{"formula": "Cs2AlF5", "sg": "P4/mmm", "xc": "HSE06 hybrid DFT", "calculated band gap [eV]": 7.71}
{"formula": "Ba(XeF2)5(AsF6)2", "sg": "Fmmm, no. 69", "xc": "HSE06 hybrid DFT", "net moment [μB per atom]": 0.00}